| Formula | Case | Theory | Remark | Mean net atomic charge (Bader) after modification, surface Al with 1 added O neighbours [e] | Mean Al–Al back-bond length before modification, for back bonds that stay intact, surface Al bonded to 1 of the added O [Å] | Average length of the unbroken Al–Al back bonds after surface modification, for surface Al atoms with 1 added O attached [Å] |
|---|---|---|---|---|---|---|
| O-adsorbed Al(111) (θ = 29.0 O/nm², initially adsorbate-free surface) | 0.83 nm² cell | r2SCAN+rVV10 | a rebuilt layer, which a real surface needn't reach | 0.46 | 2.823 | 2.835 |